First-principles data

- In3GaS6 [R3, #146], -0.75% [11-20] uniaxial strain: HSE06@PBE computed band gap 1.0 eV
- AgAu4Pd [P-6m2, #187], at 6 gigapascals: EAM (force field) V/N 16 Å³ per atom
- MoSeTe [P-6m2, #187]: optB88-vdW elastic constant C13 17.59 GPa, elastic constant C33 60.79 GPa, elastic constant C44 15.96 GPa
- VPt2Se4Te2 [C2/m]: rSCAN N(E) within ~0.2 eV of E_F 0.318 states/eV per atom, DOS spin polarization near E_F 39.00 %, largest atomic spin magnetic moment 1.749 μ_B
- SiGe [P3m1, #156], biaxial ε_∥ = +1.5%, (11-20) plane: Tersoff (force field) energy relative to the unstrained structure 5.476 meV/atom, avg. in-plane stress (+ = tension) 2.686 GPa
- CdSiTe2 [P-6m2, #187]: rSCAN (remark: doubtful: it includes the strain energy of another functional's geometry) ΔH_f 0.1 eV/atom
- AlBN2 [Cm, #8], +1.5% [010] uniaxial strain: CHGNet 0.3.0 (machine-learned potential) V/N 9 Å³ per atom
- Al3B5C [Amm2, #38], biaxial ε_∥ = +3%, (001) plane: PBE lattice parameter a 3.608 Å, unit cell dimension b 3.018 Å, lattice parameter c 15.14 Å, density 2.962 g/cm³, average nearest-neighbor distance 1.932 Å, shortest Al–neighbor distance in the first coordination shell 2.359 Å